Simulation summary

Calculations on an isolated Co adatom on 2 ML of pseudomorphic Co on Cu(111) with RPBE (remark: not checked against measurements; the added element's arrangement is assumed) yield a hopping diffusion barrier in the easiest direction of 0.100 eV. Calculations on Ru adatom (single) on Ru(0001), top layer Ru_3Cu in composition with RPBE (remark: not checked against measurements; the added element's arrangement is assumed) yield a hopping diffusion barrier in the easiest direction of 1.271 eV.